formula & symmetry & system & functional & remark & b(⁹¹Zr) (axial hf coupling, A∥ = a + 2b) [MHz] \\
\hline
monoclinic ZrO2 & P21/c & interstitial C, charge +1, spin 1/2, about C1 symmetry, nucleus: Zr with 7 O at 2.04 to 2.26 Å, 3.02 Å from the atom with the most spin & PBEsol on HSE06 geometries & this charge is never the stable one; the isotropic part lacks core polarization & -2.83 \\